When CaY2Zn2 (P4/mbm) is calculated with r2SCAN meta-GGA, the Bader volume averaged over Ca sites is 17.1 Å^3, the Bader volume averaged over Y sites is 21.9 Å^3 and the Bader volume averaged over Zn sites is 34.7 Å^3.